First-principles data

r2SCAN+rVV10 predicts that diamond(111), with one H on each top C atom, after adsorbing 2.3 HF per nm² (0.88 nm² surface cell) (remark: a rebuilt layer, which a real surface needn't reach; from a provisional projection) has an initial-state average ICOHP of the back bonds to C left unbroken, for surface C that gains 1 added F neighbors of -10.78 eV and a bond-averaged ICOHP for intact back bonds from surface C with 1 added F to neighboring C, after modification of -10.42 eV.